compound	system	functional	remark	total-energy change on adsorption per NH₃ added to the pristine slab (negative if stabilizing) [eV]
a free-standing (001) film of 6 cation layers cut from tetragonal (P42/nmc) ZrO2	indexed on a 3.6 × 3.6 × 5.2 Å cell, with 1 NH3 taken up on each face per 26 Å² cell	r²SCAN+rVV10	not checked against measurements; the film left that phase as it relaxed, and what it became depends on the search; the bare film is only metastable	-1.394